DFT results

| Formula | Case | Functional | Remark | Quadrupole coupling C_Q of ¹⁷O [MHz] |
|---|---|---|---|---|
| InGaZnO4 in a low-density amorphous state at 5.24 g/cm³ | O atom (bonded to 2 In, 1 Ga and 1 Zn at 1.88 to 2.32 Å), defect-free quenched configuration #3 | HSE06 on r2SCAN geometries | such values missed their lab check; a learned potential made the glass | -3.33 |